Calculated properties

Compound, Case, Theory, Remark, Minimum adsorbate–surface C–Mo distance [Å], "r_max(Mo–C), adsorbate-internal bonds [Å]", max. C-C bond length (adsorbate) [Å]
Mo(CH2CHCH2)4 adsorbed on Mo(110) precovered with 11.4 O per nm², 1.75 nm² cell, rev-vdW-DF2, the layer has a lower arrangement that the search missed, 2.55, 2.46, 1.44